formula  system  method  remark  result
adsorbate-free wurtzite-type ZnO(10-10)  C atom (in C2H6Al; bonded to 3 H and Al, and to Zn of the surface) of the adsorbed product of the step AlMe3 → AlMe2* + Me*, adsorbed at a surface density of 0.75 × 10¹⁴ per cm²  PBEsol ΔSCF on r2SCAN+rVV10 geometries  not checked against measurements; the product may have lower forms  C 1s core-level shift with respect to C bound to 3 H and Al in gaseous TMA -0.41 eV
α-cristobalite SiO2(101) slab with single (Q3) silanols at a coverage of 4.9 nm⁻²  C atom (in C2H7NOSb; bonded to 3 H and N; C-N 1.47 Å) of the adsorbed product of the step O-Sb(NMe2)2* + H2O → O-Sb(NMe2)(OH)* + HNMe2 (earlier: Sb(NMe2)3 binds at O-H and loses NMe2 as HNMe2), adsorbed at a surface density of 0.61 × 10¹⁴ per cm²  HSE06 ΔSCF on r2SCAN+rVV10 geometries  not checked against measurements; the product may have lower forms; less sure, as electrons probably drifted into a level that the hole pulls down  core-level C 1s binding-energy shift (relative to C bonded to 3 H and N in gaseous Sb(NMe2)3) 0.97 eV
hydroxylated β-Ga2O3(010), with 5.8 terminal OH and 5.8 bridging OH per nm²  C atom (in C4H10Ga; bonded to 2 H, C and Ga; C-C 1.54 Å, C-Ga 1.97 Å) of the adsorbed product of the step O-H* + GaEt3 → O-GaEt2* + C2H6, coverage 0.73 per nm²  PBEsol ΔSCF on r2SCAN+rVV10 geometries  not checked against measurements; the product may have lower forms  core-level binding-energy shift of C 1s with respect to C bonded to 2 H, C and Ga in GaEt3 vapor -1.09 eV
Si0.5Ge0.5(100)-p(2×2) (clean, asymmetric-dimer model)  C atom (in C2H5; bonded to 2 H and C, and to Si of the surface) of reacted ZnEt2 (split into C2H5Zn (on Ge) and C2H5 (on Si)), adsorbed at a surface density of 0.82 × 10¹⁴ per cm²  PBEsol ΔSCF on r2SCAN+rVV10 geometries  not checked against measurements; one random arrangement of the alloy; other products may be lower  CLS of C 1s relative to C bonded to 2 H, C and Zn in diethylzinc vapour -0.72 eV